Calculated properties

F-43m GaSb(110) on Fd-3m La2Zr2O7(110) | r2SCAN+rVV10 | interfacial work of separation: 0.51 J/m^2 | shortest nearest-neighbor distance across the interface: 1.90 Å | dipole potential step across the interface: 1.31 eV
Na(110)/FeB-structured TiSi(110) | r2SCAN+rVV10 | interfacial work of separation: 1.10 J/m^2 | work of adhesion W_ad (at most 2γ_metal): 0.53 J/m^2 | wetting angle θ: 0 degrees | equilibrium interface separation d_eq: 2.14 Å